Formula  System  Method  Remark  ⁷¹Ga NMR quadrupolar coupling parameter C_Q [MHz]  Electric field gradient asymmetry parameter
low-density amorphous InGaZnO4 (4.75 g/cm³)  Ga atom (neighbours O at 1.82, 1.85, 1.88 and 1.96 Å; nearest metal In at 2.94 Å; 2.52 Å from the defect) at interstitial H (charge +1; as a hydroxyl; nearest metals Zn at 2.4 Å, Ga at 2.5 Å, Ga at 2.6 Å, In at 2.8 Å and In at 3.0 Å)  LAK on r2SCAN geometries  such values missed their lab check; a learned potential made the glass; includes a lasting rearrangement of the glass  21.9  0.57